Formula & Case & Method & Electronic density of states near the Fermi level (within about 0.2 eV) [states/eV per atom] & Largest on-site spin moment [μ_B] & max. abs. orbital moment on a single atom [μ_B] \\
\hline
CrPt₅ & slab cut parallel to the (010) plane, slab thickness of about 12 Å & PBEsol+SOC & 1.257 & 2.393 & 0.131 \\